Calculated properties

| Formula | Symmetry | System | Method | Remark | Result |
|---|---|---|---|---|---|
| Al2Sn2O5 | P2/c | - | r2SCAN meta-GGA | - | ΔHf -2.4 eV/atom |
| InTi2RuO5 | P21/m | - | r²SCAN+U | - | D_calc 5.44 g/cm3; decomposition energy ΔEd (compound minus competing phases) 107 meV/atom; density of states at the Fermi level 0.14 per eV per atom |
| Sr2CoSe4 | P2_1/c | - | r2SCAN meta-GGA | the magnetic order is undecided | magnetic moment 0.0 μB/atom |
| Sr3YMoO6 | R-3c | - | r2SCAN meta-GGA | - | largest site-resolved magnetic moment 1.53 Bohr magnetons; saturation magnetization 0.00 T; ferromagnetic stabilization energy relative to the lowest competing magnetic order -46.2 meV per magnetic atom |
| NiFe2SiO6 | C2/m | - | r²SCAN+U | - | ΔHf -2.0 eV/atom |
| Co2IrO6 | P-31m | - | r²SCAN+rVV10 | - | D_calc 7.32 g/cm3; decomposition energy ΔEd (compound minus competing phases) 222 meV/atom; atomisation energy per atom 4.79 eV/atom |
| Rb2CrSe2 | Immm | - | r²SCAN+rVV10 | with a gain too small to trust | spin-spiral twist rate q 133 ° per nm; spin-spiral wavelength λ 27 angstrom; spin-spiral turn angle between the closest neighbors that turn, measured from collinear alignment 52 deg |
| BeMn4SiB4PoO12 | I-4 | - | r²SCAN+U | - | D_calc 4.34 g/cm3 |
| HfMn4Si3 | Cmcm | - | r2SCAN meta-GGA | - | B0 133 GPa |
| Rh4O3 | I4_1/amd | - | r2SCAN meta-GGA | - | D_calc 8.74 g/cm3; decomposition energy ΔEd (compound minus competing phases) 253 meV/atom; atomisation energy per atom 4.71 eV/atom; density of states at the Fermi level 0.96 per eV per atom |
| K2NaLiNb4O8 | P-3m1 | substrate: MgO(111) | r²SCAN+rVV10 | - | misfit strain for the best simple lattice match to MgO(111) 0.10 %; strain ε of the best symmetry-retaining coincidence lattice with MgO(111) 0.10 %; lattice mismatch strain with MgO(111) for the best simple match that retains symmetry 0.10 %; minimal coincident interface area (MCIA) with MgO(111) at 2% tolerance 8 Å² |
| PtSi2P4 | P2/m | - | r²SCAN+rVV10 | - | theoretical minimum direct band gap 1.26 eV |